A N_i center in baddeleyite (O2Zr) (charge -2, spin 1/2, about C1 symmetry, nucleus: Zr with 7 O at 2.08 to 2.40 Å and 1 N at 2.12 Å, 2.12 Å from the atom with the most spin) was studied in r²SCAN on HSE06 geometries (remark: this charge is never the stable one; the isotropic part lacks core polarization; in a test radical the isotropic part was over 25% off the all-electron value), where its ⁹¹Zr anisotropic hyperfine coupling constant b (A∥ = a + 2b) equals 0.24 MHz.